- TlInCl2 [Pnma], gap: HSE06, wavelength: 450, thickness: 500: r²SCAN+rVV10 with independent particles and HSE06's gap polarization anisotropy of the absorption onset 0.65 eV, α(450 nm) 4.04 per μm, photovoltaic efficiency limit for an absorber thickness of 500 nm 11.3 %, ε_∞ (IPA) 5.51
- La2SeS2 [Pnma], gap: G0W0, wavelength: 589, thickness: 500: r²SCAN with independent particles and G0W0's gap polarization anisotropy of the absorption onset 0.07 eV, α(589 nm) 0.37 per μm, photovoltaic efficiency limit for an absorber thickness of 500 nm 14.0 %, ε_∞ (IPA) 6.81